formula, system, functional, remark, result
bare W(110) slab, "reaction HfCp(NMe2)3 → C11H22HfN3* + H* (by C-H scission; HfCp(NMe2)3 = (cyclopentadienyl)tris(dimethylamido)hafnium) at a full inhibitor layer of (dimethylamino)trimethylsilane (bound by SiMe3(NMe2) → SiC5H14N* + ½ H2; 2.0 per nm²), less one molecule per cell,, simulation cell cross-section 1.48 nm²", r2SCAN+rVV10, not checked against measurements; an unconfirmed saddle, "ΔE_TS (vs. separated reactants) -1.45 eV; activation barrier relative to the adsorbed state 0.74 eV; change in transition-state energy due to the inhibitor (inhibited − uninhibited, most favorable site on each) 1.76 eV"
bare Ru(0001) slab, "reaction Ru(dmbd)(CO)3 → Ru(dmbd)(CO)2* + CO* (Ru(dmbd)(CO)3 = tricarbonyl(2,3-dimethylbutadiene)ruthenium) at a full inhibitor layer of ethanol (bound by EtOH → C2H5O* + ½ H2; 5.7 per nm²), less one molecule per cell,, simulation cell cross-section 1.57 nm²", rev-vdW-DF2//r2SCAN+rVV10, "not checked against measurements; the inhibitors move aside, over an unknown barrier; the top may be a constrained point on the way into the layer", ΔE_TS (vs. separated reactants) 1.45 eV
amorphous SiO2 with 4.1 OH/nm², "reaction O-[C4H12NSi]* + HfCp2Cl2 → O-Hf(C5H5)2Cl* + [C4H12NSi]Cl (HfCp2Cl2 = dichlorobis(cyclopentadienyl)hafnium) at a full inhibitor layer of bis(dimethylamino)dimethylsilane (bound by SiMe2(NMe2)2 + H* → SiC4H12N* + C2H7N; 2.1 per nm²), simulation cell cross-section 1.45 nm²", HSE06-D3(BJ)//r2SCAN+rVV10, not checked against measurements; a higher saddle may lie on the way; one patch of a glass that a learned potential made; the slab has a lower form, ΔE_TS (vs. separated reactants) 2.35 eV; activation barrier relative to the adsorbed state 3.31 eV
amorphous Si3N4 with 4.3 NH2 and 4.3 NH per nm², "reaction N-H* + Ru(PhEt)(Et-chd) → N-Ru(Et-chd)(PhEt·H)* (Ru(PhEt)(Et-chd) = (1-ethyl-1,4-cyclohexadiene)(ethylbenzene)ruthenium) at a full inhibitor layer of acetylacetone (enol) (bound by Hacac + NH2* → C5H7O2* + NH3; 3.4 per nm²), 1.16 nm² cell", r2SCAN+rVV10, "not checked against measurements; from a constrained structure, not a true saddle; its edge-sharing tetrahedra may be unusually reactive; one patch of a glass that a learned potential made; the slab has a lower form", "ΔE_TS (vs. separated reactants) 7.32 eV; change in transition-state energy due to the inhibitor (inhibited − uninhibited, most favorable site on each) 6.36 eV"
amorphous Al2O3 with 7.2 OH/nm², "reaction Mo(CO)6 → Mo(CO)5* + CO at a full inhibitor layer of acetylacetone (enol) (bound by Hacac + OH* → C5H7O2* + H2O; 3.6 per nm²), less one molecule per cell,, simulation cell cross-section 1.11 nm²", rev-vdW-DF2//r2SCAN+rVV10, not checked against measurements; one patch of a glass that a learned potential made; the slab has a lower form, ΔE_TS (vs. separated reactants) 1.45 eV; activation barrier relative to the adsorbed state 1.83 eV; reaction energy from the separated reactants to the adsorbed products 1.24 eV; ΔE_rxn (separated reactants → separated products) 1.01 eV